Task: estimate the r²SCAN with half a core hole result for an O atom (neighbours Zn at 1.97 Å (which has 4 O), Zn at 2.04 Å (4 O), Zn at 2.11 Å (4 O), In at 2.11 Å (5 O)) in non-crystalline In-Zn oxide of metal composition In:Zn = 1:5 (defect-free, melt-quenched sample 2, broadened by 1 eV, energy scale aligned to the experimental peak of ZnO) (remark: such values missed their lab check; a learned potential made the glass).
Answer: onset energy of the oxygen K-edge NEXAFS spectrum at the 0.25 Mb level 531.74 eV, center of gravity of the O K-edge absorption from 528 to 548 eV 538.58 eV, O K-edge XANES peak energy (peak 1 of 3) 534.2 eV, energy of the 2nd of 3 peaks in the O K-edge XANES 537.1 eV and O K-edge XANES peak position (peak 3 of 3) 546.8 eV

Q: What does CCSD(T)//ωB97X-D3(BJ) give for the gas-phase DEA channel C<sub>2</sub>F<sub>5</sub>CH<sub>2</sub>OH + e⁻ → C<sub>2</sub>F<sub>5</sub> + CH<sub>2</sub>OH⁻ (parent molecule: 2,2,3,3,3-pentafluoro-1-propanol) (remark: not checked against measurements)?
A: The thermodynamic energy threshold E<sub>thr</sub> at 0 K is 4.18 eV.

Q: What does r²SCAN on HSE06 geometries give for Ga-site Mo in GaN (gallium nitride) (charge +1, spin 1, about C3v symmetry, nucleus: N with 4 Ga at 1.93 to 1.96 Å, 4.49 Å from the atom with the most spin, mean of 6 alike)?
A: The ¹⁴N nuclear quadrupole coupling constant is -0.07 MHz and the spin density integrated over the atom's Voronoi cell is 0.003 electrons.

Task: estimate the HSE06 result for a Ga dangling bond (backed by two As and one O) with added O near the interface of Al2O3 on cation-terminated In0.5Ga0.5As(001) (0.4 Å below interface 1 on the In<sub>0.5</sub>Ga<sub>0.5</sub>As side, top Al<sub>2</sub>O<sub>3</sub>/cation-terminated In<sub>0.5</sub>Ga<sub>0.5</sub>As(001) interface) (remark: one site in one model; the site was built around H, so may be tight; a lower structure may be missing; the passivant also bonds to other atoms; includes a wider rearrangement of the stack; not checked against measurements).
Answer: oxygen binding energy (positive when bound, relative to the free atom) for a charge-conserving reaction at q = -1 5.49 eV and oxygen binding energy referenced to the isolated atom in the n-type limit (Fermi energy at the CBM of In<sub>0.5</sub>Ga<sub>0.5</sub>As, positive if favorable) 4.74 eV

Q: What does rev-vdW-DF2 give for Hf(CpH)(NH2)Cp adsorbed on Hf/N-terminated HfN(100)?
A: The longest intra-adsorbate C-C bond length is 1.55 Å and the intramolecular Hf–N bond length of the adsorbed species is 2.23 Å.

Task: estimate the r²SCAN+rVV10 result for the initially clean TiO<sub>2</sub>-terminated tetragonal SrTiO<sub>3</sub>(001) slab with 14.9 HCl per square nanometre adsorbed (in-plane supercell area: 1.21 nm2) (remark: a rebuilt layer, which a real surface needn't reach).
Answer: n<sub>bb</sub>,broken per simulation cell 56

Q: What does HSE06 on r²SCAN geometries give for an O atom (bonded to 1 In and 3 Zn; 3.37 Å from the defect) at interstitial H (charge -1; as a hydroxyl; nearest metals In at 2.6 Å, Zn at 2.7 Å, In at 2.7 Å, Zn at 2.9 Å and Zn at 2.9 Å) in amorphous In-Zn oxide (In:Zn = 1:3) (remark: such values missed their lab check; a learned potential made the glass; it may ionize in a larger cell; metals trap two of the electrons, and in HSE06 such forms are almost never as stable as charge +1; includes a lasting rearrangement of the glass)?
A: The ¹⁷O quadrupole coupling constant (C_Q) is 1.74 MHz.

Task: estimate the r²SCAN on HSE06 geometries result for Sc at a substitutional site in cubic diamond (C) (charge 0, spin 1/2, about Cs symmetry, nucleus: C with 4 C at 1.51 to 1.55 Å, 2.2 Å from the atom with the most spin, mean of 2 alike).
Answer: spin density integrated over the atom's Voronoi cell 0.014 electrons

Task: estimate the DD-PBE0 on HSE06 geometries result for Sn-site Rh in rutile SnO<sub>2</sub> (charge 0, spin 1/2, about D2h symmetry, nucleus: Sn with 6 O at 2.05 to 2.10 Å, 3.7 Å from the atom with the most spin, mean of 4 alike) (remark: the isotropic part lacks core polarization).
Answer: ¹¹⁹Sn isotropic hyperfine parameter 31.3 MHz and anisotropic part (A∥ − a)/2 of the ¹¹⁹Sn hyperfine interaction 0.90 MHz

Q: What does r²SCAN+rVV10 give for an M-phase (P21/c) ZrO<sub>2</sub> (001) film with 6 layers of metal ions and vacuum on both sides (2 × 1 lateral supercell, no passivation, Sm_Zr ×2 and V_O ×1 per 54 Å² cell, dopants in the outermost cation plane) (remark: not checked against measurements)?
A: The effective coordination number averaged over Sm sites is 4.8, the average bond length around samarium is 2.280 Å, the mean Sm Bader charge is 2.10 e, the minimum Sm–Sm separation is 4.14 Å, the distance from the O vacancy to the nearest Sm atom is 2.36 Å and the mean bond-vector change far from the dopant atoms is 0.05 Å.

Q: What does RPBE on r²SCAN geometries give for one impact of a neutral 25 eV Ar atom on unpassivated a-InGaZnO<sub>4</sub> (polar angle 0°, aim offset 0.1 Å from the middle of the largest open gap between the top atoms, incoming line 1.13 Å from O (1.8 Å below top) and 1.83 Å from Zn (2.4 Å below top), 0 K substrate) (remark: not checked against measurements; one trajectory, not a mean; a learned potential made the glass)?
A: The post-impact energy of the relaxed slab and all species leaving it, kinetic energy excluded, with respect to the original slab and the isolated projectile is 1.84 eV.

Q: What does rev-vdW-DF2 give for the band of the bend of CH bonded to two C and Ru (mixed with the C-C stretch of CH bonded to two C and Ru; the 2nd highest in wavenumber of 4 such; one mode per cell) at the reacting site after the step N-H* + Ru(EtCp)(dmpd) → N-Ru(EtCp)* + Hdmpd (dmpd = 2,4-dimethylpentadienyl) on β-Si<sub>3</sub>N<sub>4</sub>(0001) with 6.0 NH<sub>2</sub>/nm² and 6.0 NH/nm² (slab model with a cell area of 1.5 nm²) (remark: such values missed their lab check in r2SCAN+rVV10; the product may have lower forms)?
A: The harmonic vibrational wavenumber ν̃ is 1206 cm^-1.

Q: What does binary-encounter-Bethe (BEB) theory on G0W0 levels//ωB97X-D3(BJ) give for gaseous TiCl3(SMe) (name: trichloro(methanethiolato)titanium) (remark: not checked against measurements)?
A: The maximum total EI cross section is 20.4 Å² and the incident electron energy at maximum ionization cross section is 69 eV.

Task: estimate the ωB97X-D3(BJ) result for the gas-phase reaction Ru(C2H5)Cp(CO)2 + SiF(OH)(OSiH3)2 → Ru(OSiF(OSiH3)2)Cp(CO)2 + C2H6 (second reactant: a molecular model of a silanol beside a fluoride; surface modeled: silica).
Answer: ΔS<sub>TS</sub> (298 K, 1 bar, singlet, step 1 of 2, vs. separated reactants) -216.1 J/(mol K) and ZPE correction to the TS enthalpy relative to the isolated reactants (singlet surface, step 1 of 2) -6.8 kJ/mol

Task: estimate the ωB97M-V//ωB97X-D3(BJ) result for the gas-phase protolysis Ru(CH3)Cp(CO)2 + HCOOH → Ru(HCOO)Cp(CO)2 + CH4 (remark: this method missed its lab check on activation energies; one step's saddle wasn't found in DFT).
Answer: enthalpy of the singlet transition state for step 1 of 2 relative to the separated reactants at 298 K 102.9 kJ/mol

Task: estimate the r2SCAN result for a Zn atom (bonded to 4 O; 3.10 Å from the defect) at an O vacancy with one H 2.3 Å away (charge -1; as H on metal; the missing O was bonded to 2 Ga and 1 Zn; the metals nearest to the vacant site are Ga at 1.6 Å, Ga at 1.8 Å, Zn at 2.5 Å, Zn at 2.9 Å and Zn at 3.3 Å) in non-crystalline Ga-Zn oxide of metal composition Ga:Zn = 1:5 (remark: such values missed their lab check; a learned potential made the glass; metals trap two of the electrons, and in HSE06 such forms are almost never as stable as charge +1).
Answer: electric quadrupole interaction constant C_Q(⁶⁷Zn) -7.8 MHz and electric-field-gradient (EFG) asymmetry η 0.89

Task: estimate the RPBE result for cubic Rh-Al compound RhAl (space group Pm-3m) (stretched along [110], otherwise unconstrained) (remark: past the first instability in r2SCAN).
Answer: true axial stress σ<sub>t</sub> under 10% tensile strain 19.8 GPa, true axial stress σ<sub>t</sub> under 12.5% tensile strain 22.9 GPa, true axial stress σ<sub>t</sub> under 15% tensile strain 25.1 GPa, true axial stress σ<sub>t</sub> under 17.5% tensile strain 26.7 GPa, true axial stress σ<sub>t</sub> under 20% tensile strain 27.8 GPa and true axial stress σ<sub>t</sub> under 22.5% tensile strain 28.3 GPa

Task: estimate the r²SCAN with semicore states result for a Ga atom (bonded to 4 O at 1.81 to 1.87 Å) in amorphous-phase Ga<sub>2</sub>O<sub>3</sub> (defect-free, melt-quenched sample 7) (remark: such values missed their lab check; a learned potential made the glass).
Answer: ⁷¹Ga quadrupole coupling C_Q (eQV_zz/h) 10.4 MHz

Q: What does PBEsol give for Si diffusion along the Σ11 (332)[1-10] symmetric tilt grain boundary in bcc Mo (remark: the same calculation in r2SCAN missed its lab check)?
A: The energy barrier for migration along [1-10] of the pair formed by Si on a Mo site and a Mo vacancy is 1.99 eV, the energy barrier for migration along [11-3] of the pair formed by Si on a Mo site and a Mo vacancy is 1.74 eV, the energy barrier for Si interstitial or interstitialcy migration along [1-10] is 2.36 eV and the energy barrier for Si interstitial or interstitialcy migration along [11-3] is 1.88 eV.

Task: estimate the ωB97M-V/C-PCM//B3LYP-D4 result for the aqueous-phase hydrolysis of the Si-O linkage by water in the SiF<sub>3</sub>-OSiH<sub>3</sub> cluster representing SiO<sub>2</sub> (1 extra explicit H2O, pure water, associative mechanism) (remark: this method missed its lab check; the change with temperature is unreliable).
Answer: lg(k/s⁻¹) per bond from Eyring theory in pure H2O at 80 °C 2.3 and lg(k/s⁻¹) per bond from Eyring theory in pure H2O at 160 °C 2.8

Task: estimate the harmonic transition-state theory on RPBE//rev-vdW-DF2 result for the elementary step *PtF<sub>6</sub> + *Si(CH<sub>3</sub>)<sub>3</sub> → *PtF<sub>5</sub> + *SiF(CH<sub>3</sub>)<sub>3</sub> on the Pt(111) surface (remark: the saddle is only one stage's, and another may be higher; a lower minimum lies just before the saddle; DFT didn't follow the whole path).
Answer: log10 k<sub>fwd</sub> (s⁻¹ per site, unit coverages) at 200 °C 4.3, log10 k<sub>fwd</sub> (s⁻¹ per site, unit coverages) at 300 °C 5.7 and log10 k<sub>fwd</sub> (s⁻¹ per site, unit coverages) at 400 °C 6.7

Q: What does HSE06 on r²SCAN geometries give for an O atom (bonded to 2 Ga and 1 Zn; 3.17 Å from the defect) at an O vacancy holding two H (charge +2; as one H on metal and a hydroxyl; the missing O was bonded to 1 In, 1 Ga and 1 Zn; nearest metals Zn at 1.9 Å, Ga at 2.1 Å, In at 2.9 Å, Ga at 3.3 Å and Ga at 3.3 Å) in amorphous InGaZnO_x (In/Ga/Zn molar ratio 1/2/1) (remark: such values missed their lab check; a learned potential made the glass)?
A: The ¹⁷O quadrupole coupling constant (C_Q) is 5.35 MHz.

Task: estimate the r²SCAN+rVV10 result for SiH3(NMe2) adsorbed on TiN(111), with a full layer of F in the places of the next N (molecularly adsorbed at 1.08 per nm²) (remark: an idealized termination).
Answer: net charge of the adsorbed species by Bader partitioning 0.04 e and ΔΦ<sub>ads</sub> -0.12 eV

Task: estimate the rev-vdW-DF2//r²SCAN+rVV10 result for the etch step Cl(g) → Cl (on its neighbour Si), with the surface's C-Si (the named bond) parted (the first reaction of Cl• near the C-Si dimer bond of (*Si)2(*SiCl)CCl; C in place of the reacting Si atom) on Si(100)-(2×1), with one Cl on each dimer atom (1.18 nm² cell) (remark: not checked against measurements; its electronic state is in doubt; without the halogen atom's spin-orbit coupling).
Answer: E(product) − E(separated reactants) -2.22 eV